{"formula": "Al4AsSb3", "sg": "#121", "case": "ε_biax = -1.2% in the (001) plane", "xc": "PBEsol", "remark": "doubtful", "static dielectric constant κ": 13}
{"formula": "Zn2TeSe", "sg": "P-4m2", "case": "-1% biaxial strain in the (100) plane", "xc": "PBE", "remark": "doubtful", "static dielectric constant κ": 12}
{"formula": "Cd3Na2Te4", "sg": "#215", "case": "pressure: 1.5 GPa", "xc": "PBEsol", "remark": "doubtful", "static dielectric constant κ": 10}
{"formula": "Al3As2P", "sg": "#156", "xc": "PBE", "static dielectric constant κ": 11}
{"formula": "tetragonal TaYO4", "sg": "#88", "xc": "PBEsol", "static dielectric constant κ": 24}
{"formula": "Zn3MgO4", "sg": "#121", "xc": "PBE", "remark": "doubtful", "static dielectric constant κ": 9}
{"formula": "Zr3N4", "sg": "#220", "measured": "Zr3N4 (amorphous): static permittivity = 36 (film, grown by atomic layer deposition)", "xc": "PBEsol", "static dielectric constant κ": 19}
{"formula": "Y3GaN4", "sg": "#156", "xc": "PBE", "remark": "doubtful", "static dielectric constant κ": 15}